DFT results

Calculations on B6CeCo12 [R-3m] with PBEsol yield a DOS within ~0.4 eV of EF of 1.025 states/eV per atom, an electron spin polarization in an energy window around EF of -25.57 % and a maximum site-projected spin moment of 0.818 Bohr magnetons.
When undoped Cu2ZnGeS4 (kesterite, I-4) is measured, the band gap is 1.85 eV (direct). Calculations on a Ni substitutional on Cu (NiCu) (site 2 of 2) in kesterite CZGeS (x_Ni = 25%) with HSE06 yield a calculated max. energy gap near EF of 1.762 eV, a calculated energy of the lowest unoccupied state relative to the highest occupied state of 1.762 eV, a net spin magnetization integrated over the cell of 1 Bohr magnetons and a maximum site-projected spin moment of 0.937 Bohr magnetons.
With BLYP, we obtain for a Bi substitutional on Mo (BiMo) in HfMoO4 [I4_1/amd] (substitution level 1/4) (remark: doubtful: it includes the strain energy of another functional's geometry) a ΔE_sub of 2.31 eV.
Calculations on the (11-20) surface of TaNi2P2 [P-3m1] (14.6 Å film) with r²SCAN yield an E_vac − EF of 4.79 eV.
With PBEsol, we obtain for the (100) surface of InAlPAs [Pmm2] (10.2 Å film) an IP of 5.23 eV.
Calculations on AlGa5Ti9 [Cm] with N12 yield a net spin moment of 0.00 μB/atom.
Calculations on a Hg substitutional on In (HgIn) in BInIr3 [R-3m] (substitution level 1/7) with HSE06 yield a DOS within ~0.4 eV of EF of 0.308 states/eV per atom.
With HSE06, we obtain for SnV2(1 1 0) [I4/mmm] (9.1 Å thick film) an E_vac − EF of 4.42 eV.
With PBEsol, we obtain for Fe2NiGa [I4/mmm] a bulk modulus of 189 GPa.
Calculations on the (001) surface of PdAgF4 [P21/c] (5.6 Å film) with SevenNet-l3i5 (machine-learned potential) yield a specific surface energy of 0.15 J m-2.
Calculations on a neutral Si monovacancy (VSi) (site 8 of 8) in GeSi11 [Fmm2] (36-site supercell, μ_Ge at the Ge-rich limit) with revTPSS (remark: doubtful: it includes the strain energy of another functional's geometry) yield a formation enthalpy of 3.35 eV.
Calculations on Co2Pd3 [R-3m] with PBEsol yield an elastic stiffness constant C13 of 134.8 GPa, an elastic stiffness constant C33 of 361.9 GPa, an elastic stiffness constant C44 of 66.31 GPa, a maximum site-projected spin moment of 1.874 Bohr magnetons, a Poisson's ratio from the Hill-averaged bulk and shear moduli of 0.326 and a speed of sound (longitudinal, polycrystalline) of 5.416 km/s.